Within r²SCAN+rVV10, a substrate-free HfO2 film 5 cation layers thick, cut parallel to the (-111) plane of the monoclinic P21/c crystal (2 O replaced by NH on each surface per 44 Å² cell) (remark: not checked against measurements) is found to have an average cation Bader charge in cation layer 1 from the surface (averaged over both surfaces) of 2.58 e, an average cation Bader charge in cation layer 2 from the surface (averaged over both surfaces) of 2.65 e and an average cation Bader charge in cation layer 3 from the surface (averaged over both surfaces) of 2.65 e.

the H2 interstitial in melt-quenched amorphous InGaZnO4 (quench rate: 270 K/ps) (mean over near-void sites) was studied in r²SCAN + transition-state theory (remark: a learned potential made the glass; not checked against measurements), where its decimal logarithm of the per-second rate of the lowest-barrier step from H2 to a metal-bonded H plus a hydroxyl group at 100 °C, charge 0 equals 6.6, its decimal logarithm of the per-second rate of the lowest-barrier step from H2 to a metal-bonded H plus a hydroxyl group at 250 °C, charge 0 equals 8.1 and its decimal logarithm of the per-second rate of the lowest-barrier step from H2 to a metal-bonded H plus a hydroxyl group at 400 °C, charge 0 equals 8.9.

Within ωB97M-V/SMD//B3LYP-D4 with no outer waters, the aqueous half-reaction [MoO2Cl2(OH)(H2O)]⁻ + H⁺ + e⁻ ⇌ [MoOCl2(OH)2(H2O)]⁻ (remark: this method missed its lab check; the method's mean absolute error on like measurements is 0.49 V) is found to have a standard half-cell reduction potential versus SHE of 0.49 V.

Within B2GP-PLYP-D3(BJ)//ωB97X-D3(BJ), gaseous HfMeCl (name: chloro(methyl)hafnium) (remark: not checked against measurements) is found to have a vertical ionisation energy (VIE) of 7.21 eV, an adiabatic ionisation potential (AIP) of 6.86 eV, an E(neutral) − E(anion) with both at the neutral equilibrium geometry of 0.70 eV, an AEA of 0.84 eV and an anion VDE of 1.04 eV.